cubic GaP, platinum substituting for gallium, charge -2, spin 1/2, about Cs symmetry, nucleus: P with 4 Ga at 2.35 to 2.38 Å, 5.87 Å from the atom with the most spin, mean of 4 alike / DD-PBE0 on HSE06 geometries / net spin on the atom (in its Voronoi cell) 0.023 electrons
diamond cubic Si (No. 227), interstitial copper atom, charge 0, spin 1/2, about Td symmetry, nucleus: Si with 4 Si at 2.36 to 2.39 Å and 1 Cu at 2.42 Å, 2.42 Å from the atom with the most spin, mean of 4 alike / r2SCAN on HSE06 geometries (remark: probably depends on the cell's size) / net spin on the atom (in its Voronoi cell) 0.017 electrons
4H-SiC, sulfur substituting for carbon neighboring sulfur substituting for carbon, 4H polytype, charge +1, spin 1/2, on the hexagonal site of C and the quasi-cubic site of C, about Cs symmetry, nucleus: Si with 4 C at 1.88 to 1.89 Å, 2.73 Å from the atom with the most spin, mean of 2 alike / PBEsol on HSE06 geometries / net spin on the atom (in its Voronoi cell) 0.045 electrons
rutile SnO2 (No. 136), gold substituting for tin, charge -1, spin 1, about D2h symmetry, nucleus: Sn with 6 O at 2.02 to 2.08 Å, 3.73 Å from the atom with the most spin, mean of 4 alike / r2SCAN on HSE06 geometries (remark: the ground state is unsure) / net spin on the atom (in its Voronoi cell) 0.004 electrons
monoclinic HfO2 (No. 14), silicon substituting for hafnium neighboring strontium substituting for hafnium, charge -1, spin 1/2, about C1 symmetry, nucleus: Hf with 7 O at 2.01 to 2.33 Å, 2.1 Å from the atom with the most spin / HSE (remark: this charge is never the stable one) / net spin on the atom (in its Voronoi cell) -0.002 electrons / net d spin on the atom (in its PAW sphere) -0.002 electrons
C (Fd-3m), Hf on C's site, charge +1, spin 1/2, about Cs symmetry, nucleus: C with 4 C at 1.51 to 1.60 Å and 1 Hf at 2.27 Å, 1.53 Å from the atom with the most spin, mean of 2 alike / r2SCAN on HSE06 geometries / net spin on the atom (in its Voronoi cell) 0.003 electrons
HfSiO4 (I41/amd), Sb on Hf's site, charge 0, spin 1/2, about D2d symmetry, nucleus: O with 1 Si at 1.63 Å, 1 Sb at 2.15 Å and 1 Hf at 2.23 Å, 2.15 Å from the atom with the most spin, mean of 4 alike / r2SCAN on HSE06 geometries (remark: this charge is never the stable one) / net spin on the atom (in its Voronoi cell) 0.085 electrons
monoclinic ZrO2 (No. 14), niobium substituting for zirconium neighboring a vacancy on the oxygen sublattice, charge -2, spin 1/2, on the O site with 4 Zr at a mean 2.21 Å, about C1 symmetry, nucleus: Nb with 6 O at 2.07 to 2.36 Å, part of the defect and with the most spin / DD-PBE0 on HSE06 geometries / net spin on the atom (in its Voronoi cell) 0.848 electrons
α-quartz SiO2, hafnium substituting for silicon neighboring an interstitial copper atom, charge +2, spin 1/2, about C1 symmetry, nucleus: Si with 4 O at 1.57 to 1.68 Å, 2.77 Å from the atom with the most spin / DD-PBE0 on HSE06 geometries / net spin on the atom (in its Voronoi cell) 0.000 electrons
rutile TiO2 (P42/mnm), Cr on Ti's site, charge -1, spin 3/2, about D2h symmetry, nucleus: Cr with 6 O at 1.98 to 2.00 Å, part of the defect and with the most spin / HSE / net spin on the atom (in its Voronoi cell) 2.818 electrons / net s spin on the atom (in its PAW sphere) 0.023 electrons / net p spin on the atom (in its PAW sphere) 0.026 electrons / net d spin on the atom (in its PAW sphere) 2.793 electrons
ZrSiO4 (No. 141), yttrium substituting for zirconium neighboring an interstitial hydrogen atom, charge -1, spin 1/2, about C1 symmetry, nucleus: Zr with 8 O at 2.16 to 2.35 Å and 1 H at 2.55 Å, with the most spin / PBEsol on HSE06 geometries (remark: this charge is never the stable one) / net spin on the atom (in its Voronoi cell) 0.512 electrons
hafnium zirconium oxide HfZrO4 (No. 7), rhodium substituting for hafnium, polar orthorhombic phase, Hf and Zr in alternate (001) planes, charge +1, spin 1, about C1 symmetry, nucleus: Zr with 7 O at 2.06 to 2.28 Å, 3.64 Å from the atom with the most spin / PBEsol on HSE06 geometries / net spin on the atom (in its Voronoi cell) 0.007 electrons